First-principles data

Crystal & Symmetry & Case & Method & Remark & Transition level above valence band (+1/-1) [eV] & Transition level below conduction band (+1/-1) [eV] \\
\hline
zinc-blende GaSb & F-43m & O on Sb's site & DD-RSH-CAM & an unsure finite-size correction; spin-orbit coupling matters here, and is left out; this method missed its lab check & 0.26 & 0.75 \\